First-principles data

Q: What does r2SCAN+rVV10 give for the reaction HCl(g) → Cl(surface) + 1/2 H2(g) on initially clean Si(100)-p(2×2) with buckled dimers after adsorption of 8.5 Cl atoms per nm² (1.18 nm² slab cell) (remark: this method missed its lab check on metals; a rebuilt layer, which a real surface needn't reach)?
A: The mean reaction energy between zero coverage and this coverage is -1.51 eV.

Q: What does r2SCAN+rVV10 give for the reaction O(surface) + 2 HCl(g) → 2 Cl(surface) + H2O(g) on initially bare monoclinic HfO2(-111), after replacing 0.8 O per nm² by 2 Cl each (1.31 nm² cell) (remark: not checked against measurements)?
A: The mean reaction energy between zero coverage and this coverage is -2.42 eV.

Task: estimate the rev-vdW-DF2//r2SCAN+rVV10 result for the reaction Br(g) → Br(surface) on Br adsorbed on clean Al(111), coverage 3.6 nm⁻² (0.83 nm² slab cell) (remark: r2SCAN+rVV10 missed its lab check).
Answer: mean reaction energy between zero coverage and this coverage -2.99 eV